DFT results

Formula  Symmetry  Case  Functional  Remark  Result
m-HfO₂  -  (Ca_Hf–C_O) defect complex, charge -1, spin 1/2, on the O site with 3 Hf at a mean 2.08 Å, about C1 symmetry, nucleus: C with 1 O at 1.47 Å and 2 Hf at 2.14 to 2.22 Å, part of the defect and with the most spin  r2SCAN on HSE06 geometries  in a test radical the isotropic part was over 25% off the all-electron value  isotropic ¹³C hyperfine coupling a 150 MHz; axial ¹³C hyperfine coupling b (A∥ = a + 2b) 66.0 MHz
transition state for hydrolysis of the Sc-O bond of the ScF₂(H₂O)-OSc(OH)₂(H₂O) cluster model of Sc₂O₃ in water  -  3 further explicit waters, in pure water, hydrolysis; at this point: Sc-O breaks  B3LYP-D4/C-PCM  -  magnitude of the imaginary frequency 68 cm-1
reaction Ru(EtCp)(dmpd)* → Ru(cyclo[C(CHCH3)CHCHCHCH])(dmpd)* + H* on Ru(0001) precovered with 7.5 CO per nm²  -  1.59 nm² cell, dmpd: 2,4-dimethylpentadienyl  RPBE//rev-vdW-DF2  -  energy of the transition state less that on the clean surface, both relative to the gas 1.40 eV
amorphous Ga2O3  -  O atom (bonded to 3 Ga; 2.89 Å from the defect) at an O vacancy (charge +2; the missing O was bonded to 3 Ga; nearest metals Ga at 1.9 Å, Ga at 2.4 Å, Ga at 2.7 Å, Ga at 3.0 Å and Ga at 3.2 Å)  r2SCAN meta-GGA  not checked against measurements; a learned potential made the glass; without the cell's charged background, about 0.2 eV higher per unit of positive charge; with the core hole its sign may differ  initial-state O 1s binding-energy shift (relative to its element's mean in the defect-free film) 0.27 eV; initial-state O 1s binding-energy shift (relative to the same atom without the defect) 0.26 eV
alpha-cristobalite SiO₂ (101) surface carrying 4.9 × 10¹⁴ single silanols/cm²  -  band of the antisymmetric C-H stretch of CH3 bonded to Si (6 modes per cell) at the reacting site before the step O-SiMe3* + SiH2Cl2 → O-SiH2Cl* + SiMe3Cl (earlier: SiMe3(NMe2) binds at O-H and loses NMe2 as HNMe2), 1.6 nm² cell  r2SCAN+rVV10  not checked against measurements  infrared intensity (per cell, field normal to the surface) 17 km/mol
a 5-atom Co cluster on bare rutile TiO2(110)  -  lowest heaped or upright form  r2SCAN+rVV10  depends on the slab's thickness  shortest Co-Co distance within the cluster 2.25 Å; shortest distance to a surface O atom 1.97 Å; net Bader charge on the cluster 1.70 e; net Hirshfeld spin moment on the cluster 10.3 μB; adhesion energy against the free cluster frozen in this shape (positive if bound) 6.84 eV
3C-SiC  -  (C_Si–C_Si) defect complex, 3C polytype, charge +1, Cs symmetry, local vibrational mode: the 2nd highest of 5  PBEsol at r2SCAN's lattice  may lie within the host's longitudinal optical band  harmonic wavenumber 984 cm-1
adsorbed TaI₅ on Si-terminated TaSi₂(101̄2) carrying 6.5 pre-adsorbed I per nm²  -  1.53 nm² cell  rev-vdW-DF2  this method missed its lab check on clean surfaces; the surface itself rearranges; an adsorbed state may be short-lived; it may split as it lands; the search may have missed a lower arrangement of the layer  adsorption energy (negative if bound) -0.71 eV
Al(CH₃)₂Cl + NH₂ → Al(CH₂)(CH₃)Cl + NH₃ (abstraction, gas phase)  -  -  ωB97M-V//ωB97X-D3(BJ)  -  reaction enthalpy at 298 K -33.2 kJ/mol; Gibbs energy of reaction at 100 °C and 1 bar -32.5 kJ/mol; Gibbs energy of reaction at 200 °C and 1 bar -32.8 kJ/mol; Gibbs energy of reaction at 300 °C and 1 bar -33.1 kJ/mol; Gibbs energy of reaction at 400 °C and 1 bar -33.5 kJ/mol
diamond cubic Si  -  O_Si, net spin 1 μB at charge +1 and 0 μB at charge 0  HISS  it has rearranged away from the named sites; a lower electronic state was found; from an extrapolated curve; such values missed their lab check  relaxation energy (charge +1, from the geometry of charge 0) 0.79 eV
zinc-blende GaAs  #216  (V_Ga–Si_Ga) defect complex, in its lowest form at each charge  HSE06 hybrid DFT  -  transition level above the valence band top at a hydrostatic volume change of -1.5% (-1/-2) 0.509 eV; transition level above the valence band top at a hydrostatic volume change of +1.5% (-1/-2) 0.525 eV; transition level above the valence band top at +2% biaxial strain in the (001) plane in the most favourable orientation (-1/-2) 0.401 eV; transition level above the valence band top at -1% strain under uniaxial stress along [110] in the most favourable orientation (-1/-2) 0.484 eV; transition level above the valence band top at +1% strain under uniaxial stress along [110] in the most favourable orientation (-1/-2) 0.501 eV
non-crystalline In-Zn oxide of metal composition In:Zn = 1:2  -  In atom (bonded to 6 O at 2.06 to 2.40 Å), defect-free, quenched sample 5  LAK on r2SCAN geometries  such values missed their lab check, which had only other elements; a learned potential made the glass  quadrupole coupling C_Q of ¹¹⁵In -94 MHz
diffusion of the pair of substitutional Mo and a vacancy on Ti sites along the (011) twin boundary in C54 TiSi2  -  with a the shortest axis and c the longest  DFT (PBEsol)  not checked against measurements; a path might leave an antisite behind  migration barrier (along [100]) 4.98 eV; migration barrier in the easiest direction minus the bulk's -0.76 eV; migration barrier in the easiest direction minus the bulk's, plus the segregation energy -1.06 eV
2H-AlN  -  (Ga_Al–B_Al) defect complex, charge +1, spin 1/2, about C1 symmetry, nucleus: N with 4 Al at 1.87 to 1.90 Å, 2.9 Å from the atom with the most spin, the higher in isotropic coupling's size of 2 such  r2SCAN on HSE06 geometries  -  quadrupole coupling eQVzz/h of ¹⁴N 0.13 MHz; net spin on the atom (in its Voronoi cell) 0.043 electrons
WF₆ on TiN(111) covered by a full layer of F at the positions the next N atoms would take  -  coverage 1.08 per nm², intact  vdW-DF2  not checked against measurements; an idealized termination  adsorption energy (negative if bound) -0.42 eV
Zr(CH3NCH2)(N(CH3)2)3 adsorbed on Al-terminated D023-ZrAl3(110)  -  -  rev-vdW-DF2  this method missed its lab check  formation energy (against Zr(s), CH4(g), NH3(g) and H2(g)) 3.32 eV